trigonal cobalt chromium telluride (CoCr4Te8) (space group P-3m1) / DFT-r2SCAN / ρ × λ (worst axis): 56.2 ×10⁻¹⁶ Ω m² / spin polarization of the current: 19 %
Y2TiTe4 (space group C2/m) / r2SCAN+rVV10 shifted to the HSE06 gap / long-wavelength refractive index: 3.08 / ε∞: 9.50 / real part of the complex refractive index at 589 nm: 3.23 / Δn(λ → ∞): 0.399 / birefringence at a wavelength of 589 nm: 0.179 / lowest photon energy with direct absorption coefficient α_dir ≥ 1 μm⁻¹: 1.46 eV
cubic Y-Fe-Ga compound YFe4Ga (space group F-43m) / DFT-r2SCAN / μ0M: 1.25 T / spin polarization at the Fermi level: -31 %
triclinic C18H12ClN2O2Rh (space group P-1) / r2SCAN+rVV10 / energy above the convex hull: 297 meV atom⁻¹ / cohesive energy Ec: 5.31 eV atom⁻¹ / calculated density: 1.76 g/cc
orthorhombic lanthanum platinum germanide (La5PtGe2) (space group Pbam) / DFT-r2SCAN / 5d-projected local density of states at the Fermi level per eV per lanthanum atom: 0.71 / 4f-projected local density of states at the Fermi level per eV per lanthanum atom: 0.068 / 5d-projected local density of states at the Fermi level per eV per platinum atom: 0.10 / 4s-projected local density of states at the Fermi level per eV per germanium atom: 0.005 / 4p-projected local density of states at the Fermi level per eV per germanium atom: 0.15
monoclinic Sc-Zr-Co compound ScZrCo (space group Cm) / DFT-r2SCAN / atomic volume: 19.0 Å³/atom
ZrTa4S8 (space group P63/mmc) / DFT-r2SCAN / average QTAIM charge of Zr: 2.08 e / average QTAIM charge of Ta: 1.62 e / average QTAIM charge of S: -1.07 e
NiRu2Ga3 (space group Cmmm) / DFT-r2SCAN / 3d-projected local density of states at the Fermi level per eV per nickel atom: 0.20 / 4d-projected local density of states at the Fermi level per eV per ruthenium atom: 0.37 / 4s-projected local density of states at the Fermi level per eV per gallium atom: 0.010 / 4p-projected local density of states at the Fermi level per eV per gallium atom: 0.086
triclinic Mn5Nb(PO4)6 (space group P1) / r2SCAN+U / rigidity modulus: 45.3 GPa / elastic modulus: 120 GPa / transverse contraction ratio: 0.33 / calculated density: 3.45 g/cc / bulk modulus of elasticity: 111 GPa / universal anisotropy: 0.44
FeAs3O9 (space group Cc) / r2SCAN+U / ΔHf: -1.40 eV atom⁻¹
orthorhombic Y-Ru-Rh compound YRuRh (space group Imma) / DFT-r2SCAN / per-atom electron population of the occupied Y(4d) states: 2.0 / occupied Y 4d band centre relative to EF: -2.43 eV / per-atom electron population of the occupied Ru(4d) states: 7.3 / occupied Ru 4d band centre relative to EF: -2.53 eV / per-atom electron population of the occupied Rh(4d) states: 8.3 / occupied Rh 4d band centre relative to EF: -2.58 eV
rhombohedral Cs3(B12Cl12)I (space group R-3m) / DFT-r2SCAN / Cl 3p-band center vs. VBM (occupied states): -3.59 eV
FePt2Ag (space group R-3m) / DFT-r2SCAN / unscreened plasma frequency: 6.87 eV / Fermi velocity vF (rms): 7.03 ×10⁵ m/s / λ × ρ0: 8.15 ×10⁻¹⁶ Ω m² / lowest free-carrier plasma energy: 5.22 eV / maximum plasma frequency: 7.56 eV / product of resistivity and electron mean free path along the most favourable axis: 6.62 ×10⁻¹⁶ Ω m²
W2Rh9Ga (space group P4/mmm) / DFT-r2SCAN / unscreened Drude ħω_p: 4.59 eV / smallest eigenvalue of the unscreened plasma frequency tensor: 3.81 eV / αs (opaque sample): 33 % / visible light transmittance of a 10 nm film: 7 % / energy width ΔE of the hyperbolic window: 0.00 eV / average interband dielectric loss factor ε″ over the 800–2500 nm band: 52
C10H6Br4Cl2CuN2 (space group C2/c) / r2SCAN+rVV10 / me*: 49.00 mₑ
kyanite-type Al2GeO5 / DFT-r2SCAN / effective mass of holes at 10° to the ac-plane normal: 1.6 mₑ / hole effective mass at 21° from the c axis: 3.8 mₑ / hole effective mass at 19° from the a axis: 7.4 mₑ